At the harmonic transition-state theory on r²SCAN+rVV10//rev-vdW-DF2 level, the reaction MoH((CH3)3CN)2Cl* + H* → Mo((CH3)3CN)2Cl* + H2* on Mo(110) (remark: the same calculation in rev-vdW-DF2 missed its lab check on barriers; a ligand is bound by another atom than usual; probably too high; only an estimate, as no saddle converged; further bonds break past the saddle) shows a log10(kf/s⁻¹) at 200 °C, per site at unit coverages of -2.4, a log10(kf/s⁻¹) at 300 °C, per site at unit coverages of 0.7 and a log10(kf/s⁻¹) at 400 °C, per site at unit coverages of 2.8.
According to harmonic transition-state theory on RPBE//rev-vdW-DF2, the elementary step CH3CH2OH* → CH3CH2O* + H* on Ru(0001) precovered with 1.9 cyclopentadienyl groups per nm² (slab cell with a surface area of 1.59 nm²) (remark: the reactant is unbound in this method, so this means little) has a log10 of the forward rate coefficient in s⁻¹ at 200 °C of 9.1, a log10 of the forward rate coefficient in s⁻¹ at 300 °C of 9.8 and a log10 of the forward rate coefficient in s⁻¹ at 400 °C of 10.3.